Computed values

a-SiO2 slab with 4.1 surface OH per nm², reaction O-H* + SiH3(NSi2H6) → O-SiH3* + disilazane, 1.45 nm² cell, gas at 10 Pa | transition-state theory on optB88-vdW//r²SCAN+rVV10 (remark: r2SCAN+rVV10 missed its lab check on sticking probabilities; one patch of a glass that a learned potential made; the slab has a lower form) | Arrhenius activation energy referenced to the adsorbed state at 250 °C: 0.53 eV | log10 of the rate constant from the adsorbed state in s⁻¹ at 250 °C: 6.0 | log10 kr (reverse reaction, kr in s⁻¹) at 250 °C: 2.8 | log10 of the fraction of impinging molecules that react at 250 °C: -3.4
bare Ru(0001), reaction HfCp(NMe2)3 → C11H22HfN3* + H* (by C-H scission; HfCp(NMe2)3 = (cyclopentadienyl)tris(dimethylamido)hafnium) at a full inhibitor layer of C6H6 (bound by C6H6 → C6H6*; 2.5 per nm²), 1.57 nm² cell, gas at 10 Pa | transition-state theory on r²SCAN+rVV10 (remark: not checked against measurements; the inhibitors move aside, over an unknown barrier; with estimated vibrations) | Arrhenius activation energy referenced to the adsorbed state at 250 °C: 1.60 eV | log10(A / s⁻¹) for the reaction from the adsorbed state at 250 °C: 8.4 | log10 of the rate constant from the adsorbed state in s⁻¹ at 250 °C: -7.1 | log10 of the fraction of impinging molecules that react at 250 °C: -19.3
bare W(110) surface, reaction C5H14NSi* + NH3 → SiMe3(NMe2) + NH2* at a full inhibitor layer of (dimethylamino)trimethylsilane (bound by SiMe3(NMe2) → SiC5H14N* + ½ H2; 2.0 per nm²), 1.48 nm² cell, gas at 10 Pa | transition-state theory on optB88-vdW//r²SCAN+rVV10 (remark: r2SCAN+rVV10 missed its lab check on layers' densities and losses; includes a rearrangement of the surface) | Arrhenius activation energy referenced to the adsorbed state at 250 °C: 1.09 eV | log10 of the rate constant from the adsorbed state in s⁻¹ at 250 °C: 1.6
amorphous Si3N4 with surface densities of 4.3 NH2 and 4.3 NH per nm², reaction N-H* + Hf(NEtMe)4 → N-Hf(NEtMe)3* + HNEtMe (Hf(NEtMe)4 = tetrakis(ethylmethylamido)hafnium), 2.33 nm² cell, gas at 10 Pa | transition-state theory on HSE06-D3(BJ)//r²SCAN+rVV10 (remark: r2SCAN+rVV10 missed its lab check on sticking probabilities; its edge-sharing tetrahedra may be unusually reactive; one patch of a glass that a learned potential made; the slab has a lower form) | Arrhenius activation energy referenced to the adsorbed state at 250 °C: 0.38 eV | log10 of the rate constant from the adsorbed state in s⁻¹ at 250 °C: 8.9 | log10 kr (reverse reaction, kr in s⁻¹) at 250 °C: 9.2 | log10 of the fraction of impinging molecules that react at 250 °C: -0.6
bare Cu(111) surface, reaction Ta(NMe2)5 → C10H29N5Ta* + H* (by C-H scission; Ta(NMe2)5 = pentakis(dimethylamido)tantalum) at a full inhibitor layer of acetic acid (bound by AcOH → C2H3O2* + ½ H2; 6.7 per nm²), 1.48 nm² cell, gas at 10 Pa | transition-state theory on rev-vdW-DF2//r²SCAN+rVV10 (remark: not checked against measurements; a higher saddle may lie on the way; the inhibitors move aside, over an unknown barrier; with estimated vibrations) | Arrhenius activation energy referenced to the adsorbed state at 250 °C: 2.85 eV | log10 of the rate constant from the adsorbed state in s⁻¹ at 250 °C: -13.3 | log10 of the fraction of impinging molecules that react at 250 °C: -29.3
a-HfO2 slab with 6.7 surface OH per nm², reaction [C6H5N]H* + Hf(NMe2)4 → [C6H5N]Hf(NMe2)3* + HNMe2 (Hf(NMe2)4 = tetrakis(dimethylamido)hafnium) at a full inhibitor layer of aniline (bound by aniline + OH* → C6H6N* + H2O; 4.2 per nm²), 1.19 nm² cell, gas at 10 Pa | transition-state theory on rev-vdW-DF2//r²SCAN+rVV10 (remark: not checked against measurements; a higher saddle may lie on the way; an unconfirmed saddle; one patch of a glass that a learned potential made; with estimated vibrations) | Arrhenius activation energy referenced to the adsorbed state at 250 °C: 1.77 eV | log10 of the rate constant from the adsorbed state in s⁻¹ at 250 °C: -8.0 | log10 of the fraction of impinging molecules that react at 250 °C: -22.1
clean (100) surface of TiN, reaction [C4H9S]* + ZrCl4 → Cl* + [C4H9S]ZrCl3* at a full inhibitor layer of butanethiol (bound by BuSH → C4H9S* + ½ H2; 5.6 per nm²), less one molecule per cell,, 1.78 nm² cell, gas at 10 Pa | transition-state theory on rev-vdW-DF2//r²SCAN+rVV10 (remark: not checked against measurements; from a constrained structure, not a true saddle; its electronic state is in doubt; the reference layer relaxed to a lower form; with estimated vibrations) | Arrhenius activation energy referenced to the adsorbed state at 250 °C: 1.21 eV | log10 of the rate constant from the adsorbed state in s⁻¹ at 250 °C: -0.5
a-Al2O3 slab with 7.2 surface OH per nm², reaction O-H* + MoCl5 → O-MoCl4* + HCl at a full inhibitor layer of butanoic acid (bound by nPrCOOH + OH* → C4H7O2* + H2O; 4.5 per nm²), less one molecule per cell,, 1.11 nm² cell, gas at 10 Pa | transition-state theory on optB88-vdW//r²SCAN+rVV10 (remark: not checked against measurements; an unconfirmed saddle; one patch of a glass that a learned potential made; the reference layer relaxed to a lower form; the slab has a lower form; with estimated vibrations) | Arrhenius activation energy referenced to the adsorbed state at 400 °C: 1.97 eV | log10 of the rate constant from the adsorbed state in s⁻¹ at 400 °C: -1.5 | log10 of the fraction of impinging molecules that react at 400 °C: -7.0
amorphous MoO3 with 4.1 OH per nm² (a model of molybdenum's native oxide), reaction [C4H9S]* + HfCl4 → Cl* + [C4H9S]HfCl3 at a full inhibitor layer of butanethiol (bound by BuSH + OH* → C4H9S* + H2O; 4.1 per nm²), 1.46 nm² cell, gas at 10 Pa | transition-state theory on optB88-vdW//r²SCAN+rVV10 (remark: not checked against measurements; from a constrained structure, not a true saddle; one patch of a glass that a learned potential made; the products lie above the transition state; with estimated vibrations) | Arrhenius activation energy referenced to the adsorbed state at 250 °C: 1.20 eV | log10 of the rate constant from the adsorbed state in s⁻¹ at 250 °C: 1.5 | log10 of the fraction of impinging molecules that react at 250 °C: -9.8